First-principles data

Hf-Au-Al compound HfAuAl [P-62m, no. 189] / r2SCAN / volume 18.1 Å^3/atom
In₂N (indium nitride) [R-3m, no. 166] / HSE06 / volume 17.2 Å^3/atom
Hf₄S₆Se₄Ti [P3m1, no. 156], +1% axial strain in the [1-100] direction / r2SCAN+D3(BJ) / volume 23.0 Å^3/atom
In2SeMoO8 [Cmmm] / HISS / volume 11.2 Å^3/atom
Al₄AsPSb₂ [I-42m, no. 121] / MACE-MPA-0 (machine-learned potential) / volume 25.5 Å^3/atom
AgSScSe [R3m, no. 160] / LDA / volume 20.9 Å^3/atom
WPd3 [I4/mmm], at 5 GPa / PBEsol / volume 14.3 Å^3/atom
Al4N2PAs [Pmm2] / PBEsol / volume 15.1 Å^3/atom
I₂Se₂Zr [C2/m, no. 12], under biaxial strain of +2% in the (001) plane / vdW-DF2 / volume 37.4 Å^3/atom
cubic perovskite BaMoO3 [Pm-3m], -1% uniaxial strain along [111] / PBEsol / volume 12.9 Å^3/atom
ordered Ga₀.₄Al₀.₆N [R3m, no. 160], under biaxial strain of -3.6% in the (0001) plane / PBEsol / volume 10.2 Å^3/atom
SrPtWO₆ (strontium platinum tungsten oxide) [P312, no. 149] / LDA / volume 13.6 Å^3/atom
Hf-Ti-Mo-Ag compound HfTiMoAg [P4mm, no. 99] / r2SCAN / volume 17.7 Å^3/atom
Al3BNP3 [Cm] / r2SCAN / volume 15.6 Å^3/atom
Mo-In compound Mo₃In [Cmmm, no. 65] / PET-OMat-S (machine-learned potential) / volume 17.1 Å^3/atom
CsLaSe2 [P-3m1] / r2SCAN / volume 36.8 Å^3/atom